Simulation summary

We ran RPBE//rev-vdW-DF2 on the reaction TiCpCl3(g) + 7/4 Si2H6(g) → TiSi2(s) + 3/2 SiCl2(g) + 5/2 C2H2(g) + 21/4 H2(g) (remark: this method missed its lab check, putting depositions too far uphill) and found that its electronic reaction energy is 7.35 eV, its reaction free energy with each gas at 1 bar (200 °C) is 2.80 eV, its reaction free energy with each gas at 1 bar (300 °C) is 1.97 eV and its reaction free energy with each gas at 1 bar (400 °C) is 1.12 eV.